DFT results

crystal	space group	system	lab value	functional	remark	E_form [eV atom⁻¹]
SnGe2	P-6m2	-	-	PET-MAD-S 1.6 (machine-learned potential)	-	0.06
orthorhombic Nb2Si2Ge3C	Fmm2	-	-	WC	doubtful: it includes the strain energy of another functional's geometry	0.26
BiSb3Se4Te2	R3m	-	-	DFT-LDA	doubtful: it includes the strain energy of another functional's geometry	-0.27
monoclinic Ru2GaP	P2_1	-	-	DFT (PBEsol)	-	-0.46
trigonal CoNiGe	P3m1	-	-	DFT-LDA	doubtful: it includes the strain energy of another functional's geometry	-0.27
trigonal AgZnCoF6	P-31c	-	-	PBE+U	-	-2.06
monoclinic In2GaAlS6	Cm	-	-	MACE-MPA-0 (machine-learned potential)	-	-0.66
monoclinic Sn2GeSi	Cm	-	-	DFT (PBE)	-	0.09
monoclinic Li8SrCaB4O12	P2/m	-	-	DFT (PBE)	-	-2.45
NiSnBi2O8	C2/m	-	-	DFT (PBE)	-	-0.91
Sr2CuWO6	Fm-3m	-	-	DFT-LDA	-	-2.60
Ba2ScVN4	P4mm	-	-	PET-OMAD-S (machine-learned potential)	-	-1.20
BaSrPb2O6	P4/mmm	-	-	DFT (PBE)	doubtful: it includes the strain energy of another functional's geometry	-1.62
trigonal WTiMo2Te8	P3m1	-	-	r2SCAN meta-GGA	doubtful: it includes the strain energy of another functional's geometry	-0.33
monoclinic NaCuH2O2	C2	-	-	DFT (PBEsol)	-	-0.97
tetragonal CsRbClI	P4mm	-	-	DFT-LDA	doubtful: it includes the strain energy of another functional's geometry	-1.91
trigonal TaTi3Se8	P-3m1	-	-	PBE+D3(BJ)	-	-1.04
tetragonal Cs2Rb2Cl3Br	P4mm	-	-	PET-MAD-S 1.6 (machine-learned potential)	-	-2.20
hexagonal LiBaP	P-62m	-	-	DFT (PBE)	-	-0.88
orthorhombic Mg4H7F	Amm2	-	-	rSCAN	doubtful: it includes the strain energy of another functional's geometry	-0.72
HfSnO4	Cmmm	-	-	r2SCAN meta-GGA	-	-2.89
trigonal Mo2S2SeTe	P3m1	-	-	DFT-LDA	-	-0.77
tetragonal HfZr3O8	P4/mmm	-	-	MACE-MPA-0 (machine-learned potential)	-	-3.50
rhombohedral CsTlPtCl3Br3	R3m	-	-	PET-MAD-S 1.6 (machine-learned potential)	-	-1.18
TaNbMo2	Pmmm	-	-	DFT-LDA	-	-0.10
tetragonal Pt2CoCu9	P4/mmm	-	-	MACE-MPA-0 (machine-learned potential)	-	-0.04
BSbO4	P6422	-	-	revTPSS	-	-1.45
monoclinic Fe3CoPt8	P2/m	-	-	DFT (PBEsol)	not the ground state; doubtful: it includes the strain energy of another functional's geometry	-0.17
tetragonal Pb2ZrSnO6	P4/mmm	-	-	SevenNet-0 (machine-learned potential)	-	-1.92
trigonal Sc5RuN6	P-3m1	-	-	DFT (PBEsol)	-	-1.71
MnP-type PdSn	-	-	-	DFT (PBE)	doubtful: it includes the strain energy of another functional's geometry	-0.50
rock-salt HgTe	Fm-3m	initial structure: rock salt	HgTe (F-43m): formation enthalpy -33.9 kJ/mol (298 K)	DFT (PBEsol)	-	-0.07